Simulation summary

With PBEsol+D3, we obtain for the F4InLi (010) surface in Pbcn (11.7 Å film) an ionisation energy of 9.25 eV. Calculations on the sphalerite-type cadmium selenide (110) surface (4.4 Å film) with DFT-PBEsol yield an ionisation energy of 5.78 eV. Measurements on CdSe (wurtzite, P63mc) find an ionisation energy of 6.62 eV ((110) face, photothreshold). Calculations on the yttrium niobate (001) surface in P2/c (5.3 Å film) with DFT-PBEsol yield an ionisation energy of 7.27 eV. With HSE06@PBE, we obtain for a sheet of AlBP2 an ionisation energy of 5.63 eV. With PBE0@PBE, we obtain for a (11-20) film of cesium magnesium chloride (about 7 Å thick (on the ordered crystal's own axes)) an ionisation energy of 8.19 eV. With revPBE, we obtain for the BiBrCdS2 (100) surface in C2/m (13.2 Å film) an ionisation energy of 4.88 eV. Calculations on the MgO2Zn (11-20) surface in P3m1 (8.2 Å film) with PBE+D3 yield an ionisation energy of 5.73 eV. With DFT-PBE, we obtain for the sodium tetrathiostannate (001) surface in P-421c (10.5 Å film) an ionisation energy of 5.88 eV. With DFT-PBEsol, we obtain for the (010) surface of InAl2AsBi2 in Cm (4.5 Å film) an ionisation energy of 4.69 eV. Calculations on the clinopyroxene magnesium metagermanate (001) surface in C2/c (10.3 Å film) with DFT-PBE yield an ionisation energy of 6.62 eV. Calculations on a sheet of Sn3S2Se4 in Cm (1 layer) with PBE+D3(BJ) (remark: doubtful) yield an ionisation energy of 5.95 eV. With DFT-HSE06, we obtain for a sheet of GeSb2Se2Te2 in R3m (1 layer) (remark: doubtful) an ionisation energy of 5.91 eV. Calculations on the BaBiClO2 (100) surface in Cmcm (5.8 Å film) with DFT-PBE yield an ionisation energy of 6.07 eV. Calculations on the Ga3In2Sb5 (11-20) surface in R3m (8.9 Å film) with DFT (LDA) yield an ionisation energy of 4.66 eV. With PBE0@PBE, we obtain for the zinc oxide (110) surface in F-43m (8.0 Å film) an ionisation energy of 7.81 eV. Experiment gives ZnO (P63mc) an ionisation energy of 8 eV (approximate). Calculations on the wurtzite boron nitride (10-10) surface (4.4 Å film) with DFT (LDA) yield an ionisation energy of 6.06 eV. Calculations on a sheet of Mo2Se7TeW2 in Pm (2 layers) with HSEsol (remark: doubtful) yield an ionisation energy of 5.57 eV. With DFT-PBEsol, we obtain for the α-quartz beryllium fluoride (0001) surface in P3121 (12.2 Å film) an ionisation energy of 9.62 eV. Calculations on the (11-20) surface of CdHgSSe in R3m (6.3 Å film) with DFT (LDA) yield an ionisation energy of 5.70 eV. Calculations on the wurtzite aluminum phosphide (10-10) surface (6.7 Å film) with DFT (LDA) yield an ionisation energy of 5.90 eV. With DFT-PBEsol, we obtain for the AsGa5P4 (010) surface in Cm (3.9 Å film) an ionisation energy of 5.50 eV. Calculations on a sheet of MoO6W in Pm (2 layers) with DFT (LDA) (remark: doubtful) yield an ionisation energy of 9.07 eV. With PBE+D3(BJ), we obtain for a sheet of CdI2-type tin diselenide (3 layers) an ionisation energy of 5.90 eV. With DFT-PBEsol, we obtain for the (11-20) surface of AuGaTe2 in R3m (4.5 Å film) an ionisation energy of 5.44 eV. With DFT-PBEsol, we obtain for the (11-20) surface of GeSi3C3Sn in R3m (6.7 Å film) an ionisation energy of 4.60 eV. Calculations on the As3BIn2 (11-20) surface in P3m1 (6.0 Å film) with PBEsol+D3 yield an ionisation energy of 4.49 eV. Calculations on a sheet of GeMnP2Se6 in C2 (2 layers) with DFT (LDA) yield an ionisation energy of 5.13 eV. Calculations on the HInO2 (100) surface in Pmn21 (10.0 Å film) with HSE06@PBE yield an ionisation energy of 7.82 eV. Calculations on a (010) film of InN3ScY (about 7 Å thick (on the ordered crystal's own axes), with Al for the outermost Y) with rev-vdW-DF2 yield an ionisation energy of 4.90 eV. Calculations on the 2H-silicon carbide (11-20) surface (6.2 Å film, hydrogen-capped) with DFT-PBEsol yield an ionisation energy of 5.28 eV. Calculations on the ferroelectric lithium tantalate (11-20) surface (5.1 Å film) with DFT-PBE yield an ionisation energy of 6.32 eV. With r²SCAN+D3(BJ), we obtain for a sheet of antimony tribromide in R-3 (1 layer) an ionisation energy of 7.14 eV.